Formula; Symmetry; Case; Theory; Remark; Result
the gas-phase protolysis ScBr3 + HCOOH → Sc(HCOO)Br2 + HBr; -; -; r2SCAN-D4//ωB97X-D3(BJ); "the same calculation in ωB97M-V missed its lab check on activation energies; the saddle lies below the separated products"; activation enthalpy at 298 K (from separated reactants, singlet path) -72.2 kJ/mol
α-Al2O3(0001) (hydroxylated, bridging OH: 15.3 nm⁻²); -; "loss peak (mostly the O-H stretch of OH bonded to two Al; the higher in wavenumber of 2 such) in the infrared difference spectrum (after less before, reacting groups only, field normal to the surface, 20 cm-1 line width) of the step O-H* + HfI4 → O-HfI3* + HI, supercell cross-section 1.4 nm²"; r2SCAN+rVV10; "such values missed their lab check in r2SCAN+rVV10; the product may have lower forms"; harmonic wavenumber 3865 cm-1
otherwise H-covered Ge(001)-2×1; -; band of the Ge-Si stretch of SiH3 bonded to Ge (2 modes per cell) at the reacting site after the step Si2H6(g) → SiH3* + SiH3* (at the two atoms of one dimer (bare Ge and bare Ge)), 2.6 nm² cell; r2SCAN+rVV10; the product may have lower forms; "harmonic wavenumber of the band's lowest mode 345 cm-1; harmonic wavenumber of the band's highest mode 350 cm-1"
monoclinic (P21/c) Hf0.25Zr0.75O2 with Ce on 6.25% of the cation sites; -; stress-free, one quasi-random Zr23Hf7Ce2O64 cell; PBEsol; -; "mean static permittivity (at fixed strain) 20.9; lowest principal static permittivity (at fixed strain) 17.4; middle principal static permittivity (at fixed strain) 21.6; highest principal static permittivity (at fixed strain) 23.7"
the reaction CCHCCH2O* + O* → CCHCCHO* + OH* on Ru(10-11); -; -; r2SCAN+rVV10//rev-vdW-DF2; the same calculation in rev-vdW-DF2 missed its lab check; activation barrier from the separately adsorbed reactants 1.65 eV
dissociation of an isolated NHBr2 molecule into NHBr and Br⁻ upon capture of a free electron; -; -; B2GP-PLYP-D3(BJ)//ωB97X-D3(BJ); not checked against measurements; thermochemical threshold energy at 0 K -1.64 eV
gas-phase ion-pair formation e⁻ + Hf(NMe2)3(OH) → Hf(NMe2)2(OH)⁺ + NMe2⁻ + e⁻; -; -; r2SCAN-D4//ωB97X-D3(BJ); not checked against measurements; thermochemical threshold energy at 0 K 9.02 eV
the reaction NH2NH* → NHNH* + H* on Ir(111); -; -; rev-vdW-DF2; this method missed its lab check; activation barrier from the adsorbed reactant 1.05 eV
fluorine in-diffusion at Mo(110); -; 1.8 F atoms/nm², from its most stable site on the surface to that 2.15 to 4.3 Å deep; rev-vdW-DF2 + harmonic transition-state theory; not checked against measurements; "log10 of the rate constant in s⁻¹ (200 °C) -53.1; log10 of the rate constant in s⁻¹ (300 °C) -41.7; log10 of the rate constant in s⁻¹ (400 °C) -33.7"
HfCp2Cl2 adsorbed on Si0.5Ge0.5(100)-(2×1), with one H on each dimer atom; -; 0.82 intact molecules per nm²; r2SCAN+rVV10; one random arrangement of the alloy; "deformation energy of the surface 0.01 eV; deformation energy of the adsorbate 0.02 eV; interaction energy of the deformed adsorbate and surface -0.59 eV; nonlocal dispersion term of the adsorption energy -0.47 eV"
(100)-cut slab of alpha-PbO2-type GeO2 (Pbcn) with 5 cationic layers and vacuum on both sides; -; orientation given in the axes of a 4.3 × 5.3 × 4.8 Å cell, both faces clean; r2SCAN+rVV10; "the same calculation in HSE06 missed its lab check; the k-mesh can miss a band edge"; ionisation energy (from the bulk band edge, mean of both faces) 9.29 eV
gas-phase reaction Co(MeCp)(cod) + NH3 → Co(NH2)(cod) + MeCpH; -; cod: 1,5-cyclooctadiene; ωB97M(2)//PBE0-D3(BJ); "not checked against measurements; far from the other functionals; a ground state's spin is unsure"; reaction enthalpy at 298 K 365.1 kJ/mol
amorphous Ga2O3; -; "O atom (bonded to 4 Ga; 3.24 Å from the defect) at an O vacancy (charge +2; the missing O was bonded to 3 Ga; nearest metals Ga at 2.4 Å, Ga at 2.5 Å, Ga at 2.6 Å, Ga at 3.5 Å and Ga at 3.5 Å)"; r²SCAN; "such values missed their lab check; a learned potential made the glass; includes a lasting rearrangement of the glass"; "quadrupole coupling C_Q of ¹⁷O -0.86 MHz; field-gradient asymmetry η 0.59"
gaseous Mo(OMe)3; -; name: trimethoxomolybdenum; PBE0-D3(BJ)//ωB97X-D3(BJ); -; electronic energy of the doublet relative to the quartet 0.58 eV
bare a-InGaZnO4; -; "C atom (bonded to H and 2 C; one of 3 alike) of intact adsorbed pyridine, adsorption density 0.86 nm⁻²"; r2SCAN ΔSCF on r2SCAN+rVV10 geometries; "not checked against measurements; one small patch, and a learned potential made the glass"; "core-level C 1s binding-energy shift (relative to C bonded to H and 2 C in gaseous pyridine, 1.39 and 1.39 Å from its heavy neighbours) 0.75 eV; initial-state part of the C 1s shift (relative to C bonded to H and 2 C in gaseous pyridine, 1.39 and 1.39 Å from its heavy neighbours) 1.78 eV; final-state (screening) part of the C 1s shift (relative to C bonded to H and 2 C in gaseous pyridine, 1.39 and 1.39 Å from its heavy neighbours) -1.03 eV"
a-SiN:H with 20 at.% H (Si44N62H26 model); -; one Ne atom, static geometry at the minimum-energy site of one simulation cell, centre 2.94 Å from the closest atom of the guest-free glass, closest contact Ne···H = 2.94 Å; r2SCAN+rVV10; the glass is a bond-switching model; "harmonic wavenumber of the guest with the glass held still (highest mode) 60 cm-1; harmonic wavenumber of the guest with the glass held still (2nd highest mode) 30 cm-1"
the gas-phase ion-pair formation e⁻ + SiH2(OMe2) → SiH2⁻ + Me2O⁺ + e⁻; -; -; B2GP-PLYP-D3(BJ)//ωB97X-D3(BJ); not checked against measurements; thermochemical threshold energy at 0 K 9.64 eV
amorphous MoO3 with 4.1 OH per nm² (a model of molybdenum's native oxide); -; "MoO2Cl2 adsorbed on a full inhibitor layer of 3-hexyne (bound by hexyne + H* → C6H11*; 2.7 per nm²), 1.46 nm² cell, gas at 10 Pa"; transition-state theory on rev-vdW-DF2//r2SCAN+rVV10; "not checked against measurements; one patch of a glass that a learned potential made; with estimated vibrations"; log10 of the equilibrium fractional coverage by the intact molecule, ignoring reactions (400 °C) -10.1
α-quartz SiO2; -; complex formed by B at the Si position and C at the Si position, charge 0, spin 1/2, about C1 symmetry, nucleus: B with 3 O at 1.36 to 1.37 Å, part of the defect, 3.97 Å from the atom with the most spin; DD-PBE0 on HSE06 geometries; -; "isotropic ¹¹B hyperfine coupling a 0.00 MHz; axial ¹¹B hyperfine coupling b (A∥ = a + 2b) 0.37 MHz; quadrupole coupling eQVzz/h of ¹¹B 3.52 MHz; net spin on the atom (in its Voronoi cell) 0.000 electrons"
Li2PdAl; F-43m; averaged over orientations, single crystal with fully diffuse surfaces; RPBE + a Boltzmann size-effect model; "not checked against measurements; its bulk resistivity comes from a calculation that missed its lab check"; "square-wire resistivity at 295 K (5 nm wide) 24.4 μΩ cm; square-wire resistivity at 295 K (10 nm wide) 16.1 μΩ cm; square-wire resistivity at 295 K (20 nm wide) 11.9 μΩ cm; square-wire resistivity at 295 K (50 nm wide) 9.42 μΩ cm"
clean TiN(100) surface; -; "MoO2Cl2 adsorbed on a full inhibitor layer of bis(dimethylamino)dimethylsilane (bound by SiMe2(NMe2)2 → SiC4H12N* + C2H6N*; 1.1 per nm²), simulation cell cross-section 1.78 nm²"; optB88-vdW//r2SCAN+rVV10; not checked against measurements; molecular adsorption energy (negative if bound) -3.66 eV
gaseous (allyl)(cyclopentadienyl)palladium (PdCp(allyl)); -; "C atom (bonded to H, 2 C and Pd; C-C 1.42 Å, C-Pd 2.06 Å), isolated gas-phase molecule"; RPBE ΔSCF on r2SCAN+rVV10 geometries; its lab check passed, but lacked some of these elements; "core-level C 1s binding energy (from the vacuum level, calibrated to one measured line) 290.62 eV; core-level C 1s binding-energy shift (relative to C bonded to 4 H in gaseous CH4) -0.22 eV"
interstitial O at the Σ9 (221)[1-10] symmetric tilt grain boundary in CsCl-type NiAl; -; one solute atom per 0.74 nm²; r²SCAN; not checked against measurements; segregation energy from an interstitial site in bulk NiAl (negative if bound) (most stable site) -2.00 eV
model native oxide of Cu: Cu2O(100), bridging OH coverage 5.6 per nm²; -; trimethylaluminium adsorbed, simulation cell cross-section 1.43 nm²; r2SCAN+rVV10; -; "change in the cell's dipole moment on adsorption (positive if its positive end points outward) -0.35 e Å; zero-point correction to the adsorption energy 0.05 eV; harmonic entropy of adsorption (250 °C, 1 bar) -186 J/(mol K)"